Computed values

bare TiN(100), surface Ti atom (bonded to 5 N, and to N of the adsorbate; 0.2 Å above the adsorbate-free surface's top heavy atom) beside intact adsorbed NH2, coverage 0.86 per nm² by r2SCAN ΔSCF on r2SCAN+rVV10 geometries (remark: its lab check passed, but had no case like this; its calibration, in a metal, may not carry over) → Ti 2p3/2 binding energy (referenced to the Fermi level, calibrated to one measured line) 455.38 eV